Calculated properties

Within r2SCAN molecular dynamics, one impact of a neutral 15 eV Ar atom on GaN (0001) bearing three Cl atoms for each four Ga atoms of the top layer (perpendicular incidence, aimed 0.1 Å off the highest Ga atom, path 1.78 Å from Cl (1.8 Å above the top) and 1.85 Å from Cl (1.8 Å above the top), substrate at 0 K, depths from the host's highest atom, positive downward, negative above) (remark: one trajectory, not a mean) is found to have a depth of the projectile (at 46.9 fs) of -1.93 Å, a depth of the projectile (at 63.7 fs) of -1.52 Å, a depth of the projectile (at 142.3 fs) of -1.93 Å, a depth of the projectile (at 206.8 fs) of -2.56 Å, a depth of the projectile (at 293.8 fs) of -4.22 Å and a depth of the projectile (at 344.4 fs) of -5.50 Å.

One impact of a neutral 25 eV Ne atom on reconstructed β-Si3N4(0001) surface, free of adsorbates (along the surface normal, targeted 0.1 Å off the highest Si atom, path 0.10 Å from Si (0.6 Å below the top) and 1.66 Å from N (at the top), 0 K slab, depth zero at the host's highest atom, positive downward) was studied in r2SCAN molecular dynamics (remark: one trajectory, not a mean), where its depth of the projectile (at 0.8 fs) equals -2.67 Å, its depth of the projectile (at 5 fs) equals -2.02 Å, its depth of the projectile (at 9.3 fs) equals -1.38 Å, its depth of the projectile (at 13.5 fs) equals -0.76 Å, its depth of the projectile (at 17.2 fs) equals -0.39 Å and its depth of the projectile (at 25.2 fs) equals -0.50 Å.

Within r2SCAN molecular dynamics, one impact of a neutral 5 eV O atom on amorphous SiO2 bearing F, in a rearranged configuration (normal impact, in-plane distance from the aim point 0.56 Å for F (depth 1.4 Å) and 0.92 Å for Si (depth 2.3 Å), sample at 0 K, depths referenced to the topmost host atom, negative outward) (remark: one trajectory, not a mean; a learned potential made the glass) is found to have a depth of the projectile (at 72.8 fs) of 1.50 Å, a depth of the projectile (at 88.6 fs) of 1.42 Å, a depth of the projectile (at 114.9 fs) of 1.22 Å, a depth of the projectile (at 139.1 fs) of 1.05 Å, a depth of the projectile (at 220.1 fs) of 1.10 Å and a depth of the projectile (at 261.8 fs) of 0.84 Å.

One impact of a neutral 35 eV Ar atom on clean Si(100)-p(2×2) with buckled dimers (normal impact on a slab at 0 K, aimed 0.1 Å away from the topmost Si, with a top Si atom 0.10 Å off the incident axis and another Si, 1.4 Å deep, 1.82 Å off it, taken when the force acting on the projectile is strongest) was studied in r2SCAN molecular dynamics (remark: the slab is thin for this impact; one trajectory, not a mean), where its depth of the projectile (below the host's highest atom, negative above it) equals -1.19 Å.

Within r2SCAN molecular dynamics, one impact of a neutral 15 eV Ar atom on amorphous Al2O3 bearing F, in a rearranged configuration (0° incidence, aimed 0.1 Å from the midpoint of the widest opening between the uppermost atoms, line of flight 0.39 Å from an Al atom lying 1.4 Å beneath the top and 1.55 Å from an O atom lying 0.9 Å beneath the top, T_slab = 0 K, depths below the topmost host atom (negative above)) (remark: one trajectory, not a mean; a learned potential made the glass) is found to have a depth of the projectile (at 71.8 fs) of -0.57 Å, a depth of the projectile (at 92.3 fs) of -1.10 Å and a depth of the projectile (at 114.8 fs) of -1.71 Å.

Within r2SCAN molecular dynamics, one impact of a neutral 15 eV Ar atom on bare Ge(100), with buckled dimers (p(2×2)) (incident along the normal, aimed at a point 0.1 Å from the middle of the widest gap between the top atoms, on a line that passes 1.88 Å from Ge 1.6 Å below the top and 0.26 Å from Ge 3.0 Å below the top, slab at 0 K, depths below the host's highest atom, negative above it) (remark: one trajectory, not a mean) is found to have a depth of the projectile (at 1.3 fs) of -2.24 Å, a depth of the projectile (at 8.9 fs) of -1.59 Å, a depth of the projectile (at 16.6 fs) of -0.94 Å, a depth of the projectile (at 24.3 fs) of -0.29 Å, a depth of the projectile (at 32.4 fs) of 0.35 Å and a depth of the projectile (at 41.9 fs) of 0.98 Å.

Within r2SCAN molecular dynamics, one impact of a neutral 25 eV He atom on pristine tungsten (100) surface (normal impact, in-plane distance from the aim point 1.45 Å for outermost-layer W and 1.35 Å for W at depth 1.5 Å, sample at 0 K, depths referenced to the topmost host atom, negative outward) (remark: one trajectory, not a mean) is found to have a depth of the projectile (at 0.4 fs) of -3.17 Å, a depth of the projectile (at 2.2 fs) of -2.52 Å, a depth of the projectile (at 4.1 fs) of -1.87 Å, a depth of the projectile (at 6 fs) of -1.22 Å, a depth of the projectile (at 8 fs) of -0.57 Å and a depth of the projectile (at 10 fs) of 0.07 Å.

Within r2SCAN molecular dynamics, one impact of a neutral 25 eV Ne atom on Si0.5Ge0.5(100)-(2×1):Cl surface with one Cl bonded to each dimer atom (at normal incidence onto a 0 K slab, aimed 0.1 Å from the highest Si, flight line 0.64 Å from Cl (1.9 Å above the top) and 0.10 Å from Si (at the top), depth below the top host atom, heights above it negative) (remark: one trajectory, not a mean) is found to have a depth of the projectile (at 29.4 fs) of -2.56 Å, a depth of the projectile (at 38.6 fs) of -2.49 Å, a depth of the projectile (at 64.1 fs) of -2.99 Å, a depth of the projectile (at 87.1 fs) of -3.59 Å, a depth of the projectile (at 99 fs) of -3.96 Å and a depth of the projectile (at 122.6 fs) of -4.75 Å.

Within r2SCAN molecular dynamics, one impact of a neutral 50 eV Ar atom on pristine molybdenum (110) surface (75° off normal, 0 K slab, initial line of flight 1.83 and 1.43 Å from two Mo atoms of the top layer, depth z positive into the slab from the outermost host atom) (remark: one trajectory, not a mean) is found to have a depth of the projectile (at 26 fs) of -3.19 Å, a depth of the projectile (at 30.2 fs) of -3.02 Å, a depth of the projectile (at 63.9 fs) of -1.88 Å, a depth of the projectile (at 76.9 fs) of -1.74 Å, a depth of the projectile (at 89.9 fs) of -1.92 Å and a depth of the projectile (at 119.9 fs) of -2.97 Å.